Calculated properties

r²SCAN molecular dynamics run on bare Pt(111), one impact of a neutral 4 eV Xe atom, incident at 45° from the normal, on a line that passes 1.08 Å from Pt at the top and 1.87 Å from Pt at the top, slab at 0 K, depths below the host's highest atom, negative above it (remark: one trajectory, not a mean) finished: ΔE_pot at 431.1 fs = 0.65 eV
r²SCAN molecular dynamics run on Si(111), with one H on each top Si atom, then modified (H replaced by F: 7.8 per nm²), recoil ejection of F from the surface, kick along the outward normal to the F atom, which has 1 F-Si bond to the surface and is outermost, 1.15 nm² cell at 0 K, one trajectory after a recoil of 6.778 eV finished: ΔE_pot at 6.83 fs = 1.76 eV, ΔE_pot at 15.28 fs = 3.55 eV, ΔE_pot at 24.37 fs = 4.61 eV, ΔE_pot at 38.71 fs = 5.49 eV, ΔE_pot at 57.13 fs = 5.91 eV